First-principles data

formula, symmetry, functional, remark, energy of mixing from InGaAl2N4 and InGaB2N4 in the Pm structure [meV/atom]
InGaAlBN4, Pm, DFT (LDA), doubtful: it includes the strain energy of another functional's geometry, 0.014